AgRu(PO4)2 (No. 12) by r2SCAN => largest spin moment within a sphere 1.29 μB
MgTiCo2 (No. 123) by r2SCAN => largest spin moment within a sphere 1.03 μB, best other order less best altermagnet -25 meV per magnetic atom
Co5Ge3 (C2/c) by r2SCAN => largest spin moment within a sphere 1.48 μB, best other order less best altermagnet -44 meV per magnetic atom
Y6BiO12 (No. 148) by r2SCAN => largest spin moment within a sphere 0.40 μB
Sr4MgRu3O12 (No. 229) by r2SCAN => largest spin moment within a sphere 1.35 μB
Ta3VS6 (No. 182) by r2SCAN => largest spin moment within a sphere 1.84 μB, best other order less best altermagnet -3.2 meV per magnetic atom
NaMn(CO3)2 (No. 2) by r2SCAN+U => largest spin moment within a sphere 3.43 μB
CePuH2I4 (No. 187) by r2SCAN+rVV10 => largest spin moment within a sphere 4.45 μB
Mn2GaN (No. 194) by r2SCAN => largest spin moment within a sphere 3.04 μB, best other order less best altermagnet -136 meV per magnetic atom
LaFeC2 (No. 38) by r2SCAN => largest spin moment within a sphere 1.98 μB
La2MgMnO6 (No. 12) by r2SCAN+U => largest spin moment within a sphere 2.57 μB
Ta6Mn7 (No. 166) by r2SCAN => largest spin moment within a sphere 2.67 μB
LiCuP3O9 (No. 19) by r2SCAN+U => largest spin moment within a sphere 0.78 μB, mean spin splitting in the top 1 eV of filled states 0.009 eV, mean spin splitting in the bottom 1 eV of empty states 0.001 eV, best other order less best altermagnet 0.0 meV per magnetic atom
CrZr2S4 (No. 12) by r2SCAN => largest spin moment within a sphere 3.32 μB
Fe7P4 (No. 187) by r2SCAN => largest spin moment within a sphere 3.19 μB
ScMn2Al10 (No. 63) by r2SCAN => largest spin moment within a sphere 2.29 μB, best other order less best altermagnet -65 meV per magnetic atom